1. rutile titania, +2.4% biaxial strain in the (110) plane: GW (G0W0 from PBE) calculated bandgap 2.92 eV [experimental value: unstrained TiO2 (rutile, P42/mnm): band gap = 3.0 eV (bulk)]
2. CdPbSSe (space group R3m), +1.6% biaxial strain in the (0001) plane, other dimensions held: hybrid DFT (HSE06) calculated bandgap 1.08 eV